DFT results

[r2SCAN] Ba1 Cd1 Pt1 (P4/nmm) (remark: without LO-TO splitting): top zone-centre optical mode = 126 cm^-1
[r2SCAN] Hg1 Pb1 Se2 (I-42d) (remark: without LO-TO splitting): top zone-centre optical mode = 161 cm^-1